crystal & space group & system & method & volume [Å³ per atom] \\
\hline
Y2HfTiO7 & Cm & -3% biaxial strain in the (010) plane & PBE & 15 \\
Cd$_{4}$SeTe$_{3}$ & R3m & - & LDA & 32 \\
Lu$_{4}$AlNbO$_{10}$ & Cc & -1.2% equibiaxial strain in (100) & PBE & 14 \\
Hg2Cr2OF6 & I41/amd & - & PBE+U & 15 \\